Computed values

Task: estimate the r2SCAN result for ZrS2 (zirconium disulphide) (Fd-3m, #227).
Answer: density ρ 3.607 g/cm³, mean nearest-neighbour distance 2.571 Å, cell parameter a 10.46 Å and avg. distance from Zr to its 6 NNs 2.571 Å
In the lab, ZrS2 (C6 (CdI2 type), P-3m1) shows a density of 3.87 g/cm³ (298 K).

Q: What does r2SCAN give for ZrTiPbO2 (zirconium titanium lead oxide) (Cmcm, #63)?
A: The electronic DOS in a window of about ±0.4 eV centered on the Fermi energy is 0.456 states/eV per atom, the spin polarization ratio near the Fermi energy is 60.42 %, the highest zone-center phonon frequency of the computed cell is 589.2 cm-1, the maximum atom-resolved spin moment is 0.880 Bohr magnetons and the enthalpy of mixing ΔH_mix from the I4/mmm end members Zr2PbO2 and Ti2PbO2 is -1.348 meV per atom.

Task: estimate the PBEsol result for Cs2SeF2BrCl3 (Fmm2, #42).
Answer: computed energy band gap 2.4 eV

Q: What does PBEsol give for the Mg-Y-Zn-Ga compound MgYZnGa (F-43m, #216) (lattice parameters set to MgYAuGa values)?
A: The lowest zone-centre optic mode frequency (negative when imaginary) is 121.2 cm-1, the total EPC strength λ is 0.290 and the electronic MFP λe (T = 300 K) is 12.36 nm.

Q: What does MACE-MPA-0 (machine-learned potential) give for the Au-Sn compound AuSn2 (Pnnm, #58) (remark: doubtful: it relaxed to a cell whose proportions differ from the given one's by over 8%)?
A: The ΔEf is -0.1 eV atom⁻¹.
Experimentally, AuSn2 (ε, Pbca) has a formation enthalpy of -42.43 kJ/mol, or -0.1466 eV/atom (273 K).

Q: What does PBEsol give for ordered Cd0.5Zn0.5S (R3m, #160) (-0.8% [0001] uniaxial strain)?
A: The lowest zone-centre optic mode frequency (negative when imaginary) is 51.42 cm-1.

Q: What does PBEsol give for Mn2RuSi (manganese ruthenium silicide) (F-43m, #216) (remark: doubtful)?
A: The lowest zone-centre optic mode frequency (negative when imaginary) is 263.5 cm-1.

Task: estimate the r2SCAN result for MgGa2Se3Te (P1, #1).
Answer: lowest zone-centre optic mode frequency (negative when imaginary) 70.68 cm-1, mean high-frequency relative permittivity 6.297 and directionally averaged long-wavelength refractive index 2.509